| crystal | case | theory | remark | (+2/0) charge transition level above the a-Hf0.5Zr0.5O2 VBM [eV] |
|---|---|---|---|---|
| near-interface oxygen vacancy in a-Hf0.5Zr0.5O2/a-SiO2 | at a depth of 0.3 Å in amorphous Hf0.5Zr0.5O2 from interface 1, with 1 Si and 1 Zr nearest neighbors | TASK | one site in one model; a lower structure may be missing; the same calculation in HSE06 missed its lab check | 2.99 |